Formula, Space group, Case, Theory, Remark, Result
hafnium diffusion in the Ir lattice, -, -, RPBE, the same calculation in r2SCAN missed its lab check, activation energy including any defect formation 3.91 eV
N diffusion along a Σ9 symmetric tilt grain boundary in bcc Mo with (221) boundary plane and [1-10] tilt axis, -, -, PBEsol, the same calculation in r2SCAN missed its lab check, segregation energy from its most stable site in bulk Mo (negative if bound) -2.35 eV
gallium arsenide GaAs, -, "substitutional Ir impurity at the Ga site (Ir_Ga), charge 0, spin 1, about Cs symmetry, nucleus: As with 1 Ir at 2.41 Å and 3 Ga at 2.46 to 2.47 Å, 2.41 Å from the atom with the most spin", PBEsol on HSE06 geometries, the ground state is unsure; the isotropic part lacks core polarization; in a test radical the isotropic part was over 25% off the all-electron value, isotropic ⁷⁵As hyperfine coupling a 93.7 MHz; axial ⁷⁵As hyperfine coupling b (A∥ = a + 2b) 16.4 MHz
hydroxylated (-111) face of monoclinic-phase HfO2 with singly coordinated OH at 2.3 nm⁻² and bridging OH at 2.3 nm⁻², -, "band of the symmetric C-H stretch of CH3 bonded to C (one mode per cell) at the reacting site after the step O-H* + Ru(EtCp)(dmpd) → O-Ru(EtCp)* + Hdmpd (dmpd = 2,4-dimethylpentadienyl), 1.3 nm² supercell", r²SCAN+rVV10, such values missed their lab check in r2SCAN+rVV10; the product may have lower forms, harmonic wavenumber 3009 cm-1; anharmonic wavenumber (Morse estimate) 2883 cm-1; harmonic wavenumber with D in place of H 2164 cm-1
aluminum nitride AlN, -, "complex of a vacant Al site and a substitutional Zn impurity at the Al site (Va_Al–Zn_Al), total magnetization (μB): 3 for q = +1, 2 for q = 0", r²SCAN, "the same atoms are lower as another defect; the spin is unsure; may be a broken-symmetry spin state; such barriers missed their lab check, and real ones can be far lower", classical capture barrier from the configuration-coordinate curves (hole capture at charge 0) 0.06 eV
amorphous In2O3, -, "In atom (bonded to 5 O at 2.05 to 2.32 Å), defect-free, melt-quenched sample 6", r²SCAN with semicore states, "such values missed their lab check, which had only other elements; a learned potential made the glass", quadrupole coupling C_Q of ¹¹⁵In -202 MHz
baddeleyite (ZrO2), -, "complex of a substitutional Si impurity at the Zr site and a substitutional Hf impurity at the Zr site (Si_Zr–Hf_Zr), charge 0, atom: O with 1 Si at 1.64 Å, 1 Zr at 2.19 Å and 1 Hf at 2.21 Å, 1.6 Å from the defect", r²SCAN ΔSCF, such values missed their lab check, core-level O 1s binding-energy shift (relative to the same site in the perfect crystal) 1.11 eV; core-level O 1s binding-energy shift (relative to the mean over O's sites in the perfect crystal) 0.89 eV; initial-state part of the O 1s shift (relative to the same site in the perfect crystal) 0.52 eV; final-state (screening) part of the O 1s shift (relative to the same site in the perfect crystal) 0.59 eV
"dissociative loss of I from Al(N(CH3)2)2I* to Al(N(CH3)2)2* + I* on Al/Cu-terminated η2-CuAl(001), with b < c < a", -, -, rev-vdW-DF2, this method puts whole depositions too far uphill, reaction energy (each species adsorbed separately) -0.05 eV
bare Ni(111) substrate, -, "ordered monolayer of the alkyne C14H26 (R-C≡CH → RCC* + ½ H2, R = dodecyl), surface density 4.81 molecules per nm², 1 in each cell", BEEF-vdW on rev-vdW-DF2 geometries, not checked against measurements, "reaction energy per molecule (from the uncoated surface and the gas, negative if favourable) -1.87 eV; work function of the uncoated surface 5.28 eV"
protolytic elimination of HCl from SiClI3 + HI to form SiI4 in the gas phase, -, -, ωB97M-V//ωB97X-D3(BJ), this method missed its lab check on activation energies, "activation enthalpy at 298 K (from separated reactants, singlet path) 179.9 kJ/mol"
a-In-Zn-O (cation ratio In:Zn = 1:2), -, "Zn atom (bonded to 4 O at 1.97 to 2.07 Å), defect-free, melt-quenched sample 4", LAK on r²SCAN geometries, such values missed their lab check; a learned potential made the glass, quadrupole coupling C_Q of ⁶⁷Zn 26.0 MHz
surface reaction SiF3I_ads → SiF2I_ads + F_ads on tetragonal MoSi2(110) terminated by both Mo and Si atoms, -, -, RPBE//rev-vdW-DF2, "only an estimate, as no saddle converged", activation barrier from the adsorbed reactant 0.82 eV; energy of the transition state relative to the gas-phase reactant 0.78 eV
Si, -, "complex of interstitial Mn and substitutional Ga (Mn_i–Ga_Si), charge 0, spin 2, about Cs symmetry, nucleus: Si with 4 Si at 2.34 to 2.43 Å and 1 Mn at 2.45 Å, 2.45 Å from the atom with the most spin", r²SCAN on HSE06 geometries, -, net spin on the atom (in its Voronoi cell) 0.044 electrons
"SiO2(101) (α-cristobalite, 4.9 single silanols/nm²)", -, "band of the antisymmetric Si-O stretch of O bonded to two Si (2 modes per cell) at the reacting site after the step O-H* + SiPh(OMe)3 → O-SiPh(OMe)2* + MeOH, 1.6 nm² supercell", PBEsol, another conformer than in r2SCAN+rVV10; the product may have lower forms, mean length of the stretching bonds 1.622 Å
Ni3Si, Pm-3m, "S trapped at a vacancy of Ni, S next to 11 Ni and 1 Si, one Si atom moved from its own site to a site of Ni, including the vacancy's formation, S taken from S2 gas, removed Ni referred to the pure element", r²SCAN+rVV10 on rescaled r²SCAN geometries, not checked against measurements, solution energy (without zero-point energy) 1.45 eV; solution energy (with zero-point energy from r2SCAN) 1.46 eV
reaction Rh(C2H4)2(acac)* → Rh(CH3C(O)CHC(CH2)O)(C2H4)2* + H* on Rh(111) precovered with 10.2 H per nm², -, "1.57 nm² cell, acac: acetylacetonate", harmonic transition-state theory on r²SCAN+rVV10//rev-vdW-DF2, "the same calculation in rev-vdW-DF2 missed its lab check on clean surfaces' barriers; any barrier to entering the layer is left out; the slab's lower magnetic state isn't used; may be too fast, as any rise to the separated fragments isn't counted", "log10 of the reaction probability per collision from the gas (300 °C, if the layer doesn't block it) 0.0"